* LaPd9In2 (P4/mmm), neutral V_{Pd} center (site 2 of 4), 24-atom host supercell: r2SCAN average DOS within approximately ±0.4 eV of the Fermi level 0.506 states/eV per atom